When rhombohedral CdTiSb2 [R3m] is calculated with DFT (PBEsol), the lattice constant a is 4.479 Å, the lattice constant c is 17.78 Å, the density is 6.513 g/cm³ and the mean distance to the nearest neighbour is 2.748 Å.
When MnFe2Co4Ni5 [Pmmm] (+3.6% uniaxial strain along [001]) is calculated with DFT (PBEsol), the lattice constant a is 3.454 Å, the lattice constant b is 3.455 Å, the lattice constant c is 10.75 Å, the density is 9.008 g/cm³, the mean distance to the nearest neighbour is 2.443 Å and the shortest distance from Fe to its first shell of neighbours is 2.443 Å.
In experiments on unstrained AlTaO4 (alumotantite, Pbcn), the density is 7.47 g/cm³. When orthorhombic AlTaO4 [Cmc21] (+2.25% biaxial strain in the (001) plane) is calculated with DFT (PBEsol), the lattice constant a is 3.706 Å, the lattice constant b is 16.31 Å, the lattice constant c is 4.806 Å, the density is 6.219 g/cm³, the mean distance to the nearest neighbour is 1.850 Å and the shortest distance from Al to its first shell of neighbours is 1.814 Å.
We ran DFT (PBEsol) on trigonal GeSi4C5 [P3m1] (+1% biaxial strain in the (0001) plane) and found that its lattice constant a is 3.140 Å, its lattice constant c is 12.70 Å, its density is 3.752 g/cm³, its mean distance to the nearest neighbour is 1.898 Å, its shortest distance from C to its first shell of neighbours is 1.887 Å and its longest distance from C to its first shell of neighbours is 1.990 Å.
We ran DFT (PBEsol) on rhombohedral Ru2Ir2Co [R3m] (+4.5% uniaxial strain along [0001]) and found that its lattice constant a is 2.644 Å, its lattice constant c is 33.57 Å, its density is 15.81 g/cm³, its mean distance to the nearest neighbour is 2.636 Å, its shortest distance from Co to its first shell of neighbours is 2.622 Å and its longest distance from Co to its first shell of neighbours is 2.686 Å.
We ran DFT (PBEsol) on monoclinic AuCuIn2Sn6 [C2] and found that its lattice constant a is 6.486 Å, its lattice constant b is 11.69 Å, its lattice constant c is 6.289 Å, its density is 8.377 g/cm³, its mean distance to the nearest neighbour is 2.757 Å and its β of the conventional cell is 91.71 °.
When hexagonal Pd4SiGe [P-6m2] is calculated with DFT (PBEsol), the lattice constant a is 4.212 Å, the lattice constant c is 5.558 Å, the density is 10.24 g/cm³ and the mean distance to the nearest neighbour is 2.535 Å.
When Ag6BiSbSe6 [R3] is calculated with DFT (PBE), the lattice constant a is 11.86 Å, the lattice constant c is 8.901 Å, the density is 6.675 g/cm³, the mean distance to the nearest neighbour is 2.618 Å, the shortest distance from Ag to its first shell of neighbours is 2.601 Å and the longest distance from Ag to its first shell of neighbours is 3.296 Å.
In experiments on unstrained MoP (hexagonal, P-6m2), the density is 7.34 g/cm³ (298 K). We ran DFT (PBEsol) on hexagonal MoP [P63/mmc] (+1.5% uniaxial strain along [1-100]) and found that its lattice constant a is 3.237 Å, its lattice constant c is 12.69 Å, its density is 7.391 g/cm³, its mean distance to the nearest neighbour is 2.438 Å, its shortest distance from P to its first shell of neighbours is 2.434 Å and its longest distance from P to its first shell of neighbours is 2.457 Å.
We ran DFT (PBE) on rhombohedral Mn3CoSi4 [R3] (-3% uniaxial strain along [0001]) and found that its lattice constant a is 6.407 Å, its lattice constant c is 7.521 Å, its density is 6.262 g/cm³, its mean distance to the nearest neighbour is 2.274 Å, its shortest distance from Co to its first shell of neighbours is 2.218 Å and its longest distance from Co to its first shell of neighbours is 2.766 Å.
When monoclinic WTaCN [Pm] (+3% biaxial strain in the (001) plane) is calculated with r2SCAN meta-GGA, the lattice constant a is 5.215 Å, the lattice constant b is 3.013 Å, the lattice constant c is 11.39 Å, the density is 14.51 g/cm³, the mean distance to the nearest neighbour is 2.211 Å and the shortest distance from W to its first shell of neighbours is 2.166 Å.
We ran PBE+U on monoclinic Ca2FeIn2O6 [C2/m] and found that its lattice constant a is 5.506 Å, its lattice constant b is 5.288 Å, its lattice constant c is 10.77 Å and its β of the conventional cell is 103.7 °.
When orthorhombic Cs2PbZnBr6 [Pmm2] (at 2 GPa) is calculated with DFT-LDA, the lattice constant a is 5.544 Å, the lattice constant b is 9.879 Å, the lattice constant c is 5.741 Å, the density is 5.375 g/cm³, the mean distance to the nearest neighbour is 2.768 Å and the shortest distance from Cs to its first shell of neighbours is 3.604 Å.
We ran r2SCAN meta-GGA on W4MoCAs4 [P3m1] (-0.75% biaxial strain in the (11-20) plane) and found that its lattice constant a is 3.217 Å, its lattice constant c is 16.40 Å, its density is 12.82 g/cm³, its mean distance to the nearest neighbour is 2.448 Å, its shortest distance from As to its first shell of neighbours is 2.516 Å and its longest distance from As to its first shell of neighbours is 2.551 Å.
When triclinic KTl2MnF6 [P-1] is calculated with PBE+U, the lattice constant a is 6.258 Å, the lattice constant b is 6.263 Å and the lattice constant c is 6.348 Å.
In experiments on unstrained CoSi2 (cubic, Fm-3m), a = 5.365 Å and the density is 4.95 g/cm³. We ran DFT (PBE) on CaF2-type CoSi2 (-1% uniaxial strain along [111]) and found that its lattice constant a is 5.350 Å, its density is 4.994 g/cm³, its mean distance to the nearest neighbour is 2.308 Å, its shortest distance from Co to its first shell of neighbours is 2.308 Å, its longest distance from Co to its first shell of neighbours is 2.319 Å and its mean transverse strain is 0.268 %.